According to OFR2, a molybdenum dopant on a tin site (Mo(Sn)) in 1T-tin diselenide [P-3m1, No. 164] (substitution level 1/9) (remark: doubtful: it includes the strain energy of another functional's geometry) has a substitution energy of 0.67 eV.

According to DFT-LDA, a sulfur dopant on a chlorine site (S(Cl)) (site 1 of 2) in AuCs4HCl2 [P2/m, No. 10] (substitution level 1/8) (remark: doubtful: it includes the strain energy of another functional's geometry) has a substitution energy of 3.50 eV.

According to DFT-LDA, a strontium dopant on a barium site (Sr(Ba)) in Ba4O3 [P-43m, No. 215] (substitution level 1/16) (remark: doubtful: it includes the strain energy of another functional's geometry) has a substitution energy of -0.19 eV.

At the DFT (r2SCAN) level, Ta substituting for Ti in Ruddlesden-Popper Sr2TiO4 [I4/mmm] (1 in 9) shows a substitution energy of 0.88 eV.

According to SCAN+rVV10, a bismuth dopant on a tin site (Bi(Sn)) (site 2 of 2) in Sn2TiZrSe8 [P3m1, No. 156] (substitution level 1/6) (remark: doubtful: it includes the strain energy of another functional's geometry) has a substitution energy of 1.15 eV.

According to DFT (r2SCAN), a mercury dopant on a cadmium site (Hg(Cd)) (next to 1 S and 3 Se) in Cd2Mg2S3Se [P3m1, No. 156] (substitution level 1/8) has a substitution energy of 1.12 eV.

According to DFT (PBEsol), a lanthanum dopant on a barium site (La(Ba)) (14-fold site) in Ba5P4 [Cmce, No. 64] (substitution level 1/20) has a substitution energy of 0.20 eV.

At the DFT (r2SCAN) level, an indium dopant on a silicon site (In(Si)) in chalcopyrite zinc silicon arsenide (substitution level 1/8) shows a substitution energy of 0.49 eV.

At the AM05 level, Sb substituting for S (next to 3 In and 1 Mg) in MgMnIn4S8 [R3m] (1 in 16) (remark: not the ground state; doubtful: it includes the strain energy of another functional's geometry) shows a substitution energy of 2.66 eV.

At the SOGGA11 level, Ge substituting for Ga (site 3 of 5) in InGa5As4Sb2 [Pmm2] (1 in 10) shows a substitution energy of 1.02 eV.

At the DFT (PBEsol) level, an oxygen dopant on a nitrogen site (O(N)) in AlGaNP [P-4m2, No. 115] (substitution level 1/8) shows a substitution energy of -1.94 eV.

According to WC, a manganese dopant on a zinc site (Mn(Zn)) in stannite-type copper zinc germanium selenide (substitution level 1/4) (remark: doubtful: it includes the strain energy of another functional's geometry) has a substitution energy of 0.52 eV.